Calculated properties

When an ultrathin sheet of tungsten disulphide (bilayer, 180° twist, S on top of W) is calculated with PBE+D3(BJ), the binding energy of the two layers is 0.530 J/m².

We ran DFT-r2SCAN on Co1 Cu3 Pt2 (space group P3m1, #156) (remark: doubtful: it includes the strain energy of another functional's geometry) and found that its formation energy is -0.05 eV per atom.